{"compound": "gas-phase reaction AsH2(CF3) → AsH2 + CF3", "method": "r²SCAN-D4//PBE0-D3(BJ)", "bond strength as the dissociation enthalpy at T = 298 K [kJ/mol]": 246.8}
{"compound": "amorphous SiO2 with 4.1×10¹⁴ OH/cm²", "system": "reaction [C2H2N3]* + HfCl4 → Cl* + [C2H2N3]HfCl3 at a full inhibitor layer of 1,2,4-triazole (bound by triazole + OH* → C2H2N3* + H2O; 3.4 per nm²), less one molecule per cell,, 1.45 nm² supercell", "method": "ωB97M-V//r²SCAN+rVV10", "remark": "not checked against measurements; one patch of a glass that a learned potential made; the slab has a lower form", "ETS relative to the separated reactants [eV]": -0.17, "ETS − EIS, with the adsorbed state as initial state (IS) [eV]": 1.64, "ΔEr for forming the adsorbed products from the non-interacting reactants [eV]": -1.40, "net reaction energy with reactants and products at infinite separation [eV]": 0.28}
{"compound": "(2×1) Si(100) with F on every dimer atom, one each", "system": "etch step (*Ge)SiF3 + *Ge-F → *Ge + *Ge + SiF4(g) (SiF4 leaving, with a neighbour's F; once the site has reacted with 2 F2; Ge in place of three of the site's Si neighbours), 1.18 nm² surface cell", "method": "r²SCAN+rVV10", "remark": "this method missed its lab check on barriers", "activation energy Ea [eV]": 0.58, "ETS − E_products(ads) [eV]": 1.09}
{"compound": "noncentrosymmetric orthorhombic Pca2₁ polymorph of Hf0.5Zr0.5O2", "system": "(111) thin film under +3% biaxial strain, one quasirandom Hf16Zr16O64 supercell", "method": "HSE06 on r²SCAN+rVV10 geometries", "remark": "not checked against measurements", "calculated band gap [eV]": 5.64}
{"compound": "monoclinic HfO2", "space_group": "P21/c", "system": "interstitial Ir, net spin 1 μB at charge +2 and 0 μB at charge +1", "method": "DFT (r2SCAN)", "remark": "this method missed its lab check", "(2+/1+) double donor level above the valence band [eV]": 1.62, "(2+/1+) double donor level below the conduction band [eV]": 2.96}
{"compound": "sinoite (N2OSi2)", "system": "Ge dopant on a Si site (Ge_{Si}), charge -1, spin 1/2, about C1 symmetry, nucleus: Si with 1 O at 1.61 Å and 3 N at 1.73 to 1.75 Å, 2.99 Å from the atom with the most spin", "method": "DD-PBE0 on HSE06 geometries", "remark": "this charge is never the stable one", "local spin population from Voronoi analysis [electrons]": 0.004}
{"compound": "amorphous Ga-Zn oxide (Ga:Zn = 1:5)", "system": "Ga atom (bonded to 4 O at 1.81 to 1.90 Å), defect-free, quenched sample 2", "method": "DFT (r2SCAN)", "remark": "such values missed their lab check; a learned potential made the glass", "⁷¹Ga QCC (C_Q) [MHz]": -17.0, "ηQ": 0.79}
{"compound": "rutile TiO2 codoped with 1 In_Ti and 1 Cl_O per 8 f.u.", "system": "lowest-energy config. found, zero-stress cell, s.g. Cm, ideal-rutile axes a ≤ b, monodomain, const. strain, 0 K", "method": "DFT (PBEsol)", "remark": "the same calculation in r2SCAN+rVV10 missed its lab check; the cell is polar, so this may be a frozen ferroelectric's response; undoped rutile TiO2 comes out much too soft", "average static dielectric constant": 82.7, "static k-value in the a direction": 106, "static permittivity εb": 92.1, "c-axis static κ": 49.6}
{"compound": "a-In2O3", "system": "O atom (bonded to 4 In; 2.82 Å from the defect) at an O vacancy (charge 0; the missing O was bonded to 4 In; nearest metals In at 1.6 Å, In at 2.1 Å, In at 2.1 Å and In at 2.7 Å)", "method": "DFT (r2SCAN)", "remark": "such values missed their lab check; a learned potential made the glass; it may ionize in a larger cell", "¹⁷O quadrupole coupling constant (C_Q) [MHz]": -2.46, "ηQ": 0.38}
{"compound": "polar orthorhombic (Pca21) HfO2 with Zr on 25% of the cation sites, with the dopants filling adjacent cation planes in turn, normal to the polar phase's a axis", "system": "stress-free, Hf24Zr8O64 cell", "method": "r²SCAN+rVV10", "mean static k value at fixed strain": 21.9, "εaa(0) at fixed strain, a being the long axis": 19.3, "static dielectric tensor component ε22 at constant strain": 23.8, "low-frequency dielectric constant along [001], the polar axis, at constant strain": 22.5}
{"compound": "neutral Co atom interacting with a neutral Pd atom in vacuum", "system": "lowest electronic state found, unrestricted calculation", "method": "scalar-relativistic Hartree-Fock", "remark": "unlike r2SCAN's", "number of spin-up minus spin-down electrons with the atoms 0.5 Å apart": 3}
{"compound": "a-InGaZnO (In:Ga:Zn = 3:1:2)", "system": "O atom (bonded to 3 In at 2.07 to 2.15 Å), defect-free, melt-quenched sample 5", "method": "HSE06 on r²SCAN geometries", "remark": "such values missed their lab check; a learned potential made the glass", "¹⁷O quadrupole coupling constant (C_Q) [MHz]": 5.33}
{"compound": "amorphous InGaZnO4 with a low mass density of 5.24 g cm⁻³", "system": "In atom (bonded to 5 O at 2.08 to 2.30 Å), defect-free, melt-quenched sample 5", "method": "LAK on r²SCAN geometries", "remark": "such values missed their lab check, which had only other elements; a learned potential made the glass", "¹¹⁵In NMR quadrupolar coupling parameter C_Q [MHz]": -192}
{"compound": "cubic Ir", "space_group": "Fm-3m, cubic", "system": "free-standing (100) slab, 1.16 nm thick,, 6 atomic layers thick, top surface covered by an ordered oxygen overlayer at 6.7 atoms nm⁻², T = 300 K, current ∥ [001]", "method": "PBEsol on rescaled r²SCAN geometries", "remark": "not checked against measurements", "ballistic conductance divided by width (Gb/W) [G₀/nm]": 20.1, "Sharvin conductance per unit area [×10¹⁵ S/m²]": 1.35, "conductance per unit cross section relative to bulk in the ballistic limit": 0.657, "relative conductivity σ/σ_bulk (constant-τ approximation, same τ for both)": 0.381, "ballistic conductance normalized to the clean-film value in the same crystallographic direction": 0.765}
{"compound": "gallium zinc oxide (amorphous, 1 Ga per 2 Zn)", "system": "Ga atom (bonded to 4 O at 1.81 to 1.88 Å) (the higher in coupling of 2 such), defect-free, melt-quenched sample 1", "method": "LAK on r²SCAN geometries", "remark": "such values missed their lab check; a learned potential made the glass", "⁷¹Ga QCC (C_Q) [MHz]": 15.5}
{"compound": "clean TiC(100) surface", "system": "reaction SiMe3(NMe2) → SiMe3* + NMe2* (SiMe3(NMe2) = (dimethylamino)trimethylsilane), 1.21 nm² supercell", "method": "rev-vdW-DF2//r²SCAN+rVV10", "remark": "not checked against measurements", "energy change from isolated reactants to adsorbed products, surface annealed [eV]": -0.93}